DFT results

transition-state theory on rev-vdW-DF2//r2SCAN+rVV10 gives the reaction SiH2(NEt2)2 → SiH(NEt2)2* + H* (SiH2(NEt2)2 = bis(diethylamino)silane) at a full inhibitor layer of aniline (bound by aniline → C6H6N* + ½ H2; 2.6 per nm²), less one molecule per cell, on clean Mo(110) (1.54 nm² supercell, gas pressure 10 Pa) (remark: not checked against measurements; assumes that the H is carried off; with estimated vibrations) a log10(r_net / s⁻¹) per site at 150 °C, competing reactions neglected of 4.3, a log10(r_net / s⁻¹) per site at 250 °C, competing reactions neglected of 4.2 and a log10(r_net / s⁻¹) per site at 350 °C, competing reactions neglected of 4.2.
transition-state theory on r2SCAN+rVV10 gives the reaction MoF6 → MoF5* + F* at a full inhibitor layer of acetic acid (bound by AcOH + OH* → C2H3O2* + H2O; 3.4 per nm²) on amorphous SiO2 surface bearing 4.1 OH groups per nm² (1.45 nm² supercell, gas pressure 10 Pa) (remark: not checked against measurements; an unconfirmed saddle; one patch of a glass that a learned potential made; the product can fall back, so it assumes a further step that takes 1 s; the slab has a lower form; with estimated vibrations) a log10(r_net / s⁻¹) per site at 250 °C, competing reactions neglected of -13.3, a log10(r_net / s⁻¹) per site at 400 °C, competing reactions neglected of -13.6 and a log10(r_net / s⁻¹) per site at 550 °C, competing reactions neglected of -13.8.
transition-state theory on r2SCAN+rVV10 predicts that the reaction Ru(cymene)(chd) → C16H21Ru* + H* (by C-H scission; Ru(cymene)(chd) = (1,3-cyclohexadiene)(p-cymene)ruthenium) at a full inhibitor layer of bis(dimethylamino)dimethylsilane (bound by SiMe2(NMe2)2 → SiC6H17N2* + ½ H2; 1.9 per nm²) on clean Ru(0001) (1.57 nm² supercell, gas pressure 10 Pa) (remark: not checked against measurements; an unconfirmed saddle; assumes that the H is carried off; the inhibitors move aside, over an unknown barrier; with estimated vibrations) has a log10(r_net / s⁻¹) per site at 150 °C, competing reactions neglected of -15.4, a log10(r_net / s⁻¹) per site at 250 °C, competing reactions neglected of -13.0 and a log10(r_net / s⁻¹) per site at 350 °C, competing reactions neglected of -11.4.
transition-state theory on r2SCAN+rVV10 gives the reaction Ru(tmm)(CO)3 → Ru(tmm)(CO)2* + CO* (Ru(tmm)(CO)3 = tricarbonyl(trimethylenemethane)ruthenium) at a full inhibitor layer of aniline (bound by aniline → C6H6N* + ½ H2; 5.4 per nm²), less one molecule per cell, on clean Cu(111) (1.48 nm² supercell, gas pressure 10 Pa) (remark: not checked against measurements; a surface atom is drawn up, over an unknown barrier; from a constrained structure, not a true saddle; the final products' energy is unknown; with estimated vibrations) a log10(r_net / s⁻¹) per site at 150 °C, competing reactions neglected of -35.5, a log10(r_net / s⁻¹) per site at 250 °C, competing reactions neglected of -28.8 and a log10(r_net / s⁻¹) per site at 350 °C, competing reactions neglected of -24.3.
transition-state theory on r2SCAN+rVV10 predicts that the reaction Ru(tmm)(CO)3 → Ru(tmm)(CO)2* + CO* (Ru(tmm)(CO)3 = tricarbonyl(trimethylenemethane)ruthenium) at a full inhibitor layer of pyrrole (bound by pyrrole → C4H4N* + ½ H2; 3.9 per nm²) on TiN(100) (clean surface) (1.78 nm² supercell, gas pressure 10 Pa) (remark: not checked against measurements; from a constrained structure, not a true saddle; the inhibitors move aside, over an unknown barrier; the product can fall back, so it assumes a further step that takes 1 s; with estimated vibrations) has a log10(r_net / s⁻¹) per site at 150 °C, competing reactions neglected of -19.9, a log10(r_net / s⁻¹) per site at 250 °C, competing reactions neglected of -18.7 and a log10(r_net / s⁻¹) per site at 350 °C, competing reactions neglected of -17.8.
transition-state theory on rev-vdW-DF2//r2SCAN+rVV10 gives the reaction HfCl4 → HfCl3* + Cl* at a full inhibitor layer of butyl(dimethylamino)dimethylsilane (bound by SiMe2(nBu)(NMe2) → SiC8H20N* + ½ H2; 2.0 per nm²) on clean W(110) (1.48 nm² supercell, gas pressure 10 Pa) (remark: not checked against measurements; from a constrained structure, not a true saddle; the inhibitors move aside, over an unknown barrier; the product can fall back, so it assumes a further step that takes 1 s; the top may be a constrained point on the way into the layer; with estimated vibrations) a log10(r_net / s⁻¹) per site at 150 °C, competing reactions neglected of 1.6, a log10(r_net / s⁻¹) per site at 250 °C, competing reactions neglected of -1.4 and a log10(r_net / s⁻¹) per site at 350 °C, competing reactions neglected of -3.4.
transition-state theory on optB88-vdW//r2SCAN+rVV10 gives the reaction Ru(tmm)(CO)3 → Ru(tmm)(CO)2* + CO (Ru(tmm)(CO)3 = tricarbonyl(trimethylenemethane)ruthenium) at a full inhibitor layer of acetylacetone (enol) (bound by Hacac + OH* → C5H7O2* + H2O; 3.6 per nm²), less one molecule per cell, on amorphous Al2O3 surface bearing 7.2 OH groups per nm² (1.11 nm² supercell, gas pressure 10 Pa) (remark: not checked against measurements; an unconfirmed saddle; one patch of a glass that a learned potential made; the slab has a lower form; with estimated vibrations) a log10(r_net / s⁻¹) per site at 150 °C, competing reactions neglected of -18.5, a log10(r_net / s⁻¹) per site at 250 °C, competing reactions neglected of -15.0 and a log10(r_net / s⁻¹) per site at 350 °C, competing reactions neglected of -12.6.
transition-state theory on r2SCAN+rVV10 predicts that the reaction N-H* + MoCl5 → N-MoCl4* + HCl at a full inhibitor layer of hexafluoroacetylacetone (enol) (bound by Hhfac + NH2* → C5HO2F6* + NH3; 1.7 per nm²), less one molecule per cell, on non-crystalline Si3N4 with 4.3 surface NH2 and 4.3 surface NH per square nanometer (1.16 nm² supercell, gas pressure 10 Pa) (remark: not checked against measurements; its edge-sharing tetrahedra may be unusually reactive; one patch of a glass that a learned potential made; the slab has a lower form; with estimated vibrations) has a log10(r_net / s⁻¹) per site at 250 °C, competing reactions neglected of 0.3, a log10(r_net / s⁻¹) per site at 400 °C, competing reactions neglected of 0.0 and a log10(r_net / s⁻¹) per site at 550 °C, competing reactions neglected of -0.1.